Task: estimate the PBEsol result for LaCoPoO6 (P312) (+1.5% biaxial strain in the (0001) plane).
Answer: E_strained − E_unstrained 4.496 meV atom⁻¹ and average in-plane normal stress (+ tensile, − compressive) 3.493 GPa

Q: What does MACE-MPA-0 (machine-learned potential) give for hexagonal iron germanide (P6/mmm, hexagonal) ((101̄0) biaxial strain, ε = -3%)?
A: The E_strained − E_unstrained is 24.11 meV atom⁻¹ and the average in-plane normal stress (+ tensile, − compressive) is -9.652 GPa.

Q: What does r2SCAN give for GeSi₂ (I4̄m2, tetragonal) (ε_[001] = +1.2%, uniaxial)?
A: The E_strained − E_unstrained is 1.133 meV atom⁻¹ and the uniaxial normal stress (compression negative) is 1.527 GPa.

Q: What does PET-OMat-S (machine-learned potential) give for K₂Li₂SeTe (P4mm, tetragonal) (ε_[110] = +2.4%, uniaxial)?
A: The E_strained − E_unstrained is 1.788 meV atom⁻¹ and the uniaxial normal stress (compression negative) is 0.857 GPa.

Task: estimate the GAM result for arsenopyrite-type iridium pernitride (ε_[100] = -1.5%, uniaxial).
Answer: E_strained − E_unstrained 4.233 meV atom⁻¹ and uniaxial normal stress (compression negative) -9.347 GPa

Task: estimate the r2SCAN result for Ba₂TcH₇ (Cm, monoclinic) (+2.25% [001]/[010] shear strain).
Answer: E_strained − E_unstrained 0.206 meV atom⁻¹ and stress in shear 0.204 GPa

Q: What does r²SCAN+D3(BJ) give for Ga₄Al₄TeSe₇ (P3m1, trigonal) (ε_[112̄0] = -2%, uniaxial)?
A: The E_strained − E_unstrained is 3.036 meV atom⁻¹ and the uniaxial normal stress (compression negative) is -1.946 GPa.

Q: What does r2SCAN give for NaMgBN₂ (I4̄m2, tetragonal) (ε_[001] = -0.75%, uniaxial)?
A: The E_strained − E_unstrained is 0.213 meV atom⁻¹ and the uniaxial normal stress (compression negative) is -0.594 GPa.

Q: What does HSE06 give for orthorhombic copper germanium selenide ((001) biaxial strain, ε = -0.5%)?
A: The E_strained − E_unstrained is 0.264 meV atom⁻¹ and the average in-plane normal stress (+ tensile, − compressive) is -0.394 GPa.

Task: estimate the PBEsol result for barium zincate (P3₁21, trigonal) (ε_[11̄00] = -1%, uniaxial).
Answer: E_strained − E_unstrained 0.442 meV atom⁻¹ and uniaxial normal stress (compression negative) -0.855 GPa

Q: What does r2SCAN give for InAl₂NP₂ (I4̄m2, tetragonal) (+2.25% [100]/[001] shear strain)?
A: The E_strained − E_unstrained is 1.655 meV atom⁻¹ and the stress in shear is 1.325 GPa.

Task: estimate the PET-OMat-S (machine-learned potential) result for B3As2Sb (Imm2) (+1.2% biaxial strain in the (010) plane).
Answer: E_strained − E_unstrained 3.949 meV atom⁻¹ and average in-plane normal stress (+ tensile, − compressive) 3.318 GPa